Computed values

r2SCAN+U gives Ni5Ti(PO4)6 in R3 a net magnetic moment of 0.06 μB per atom.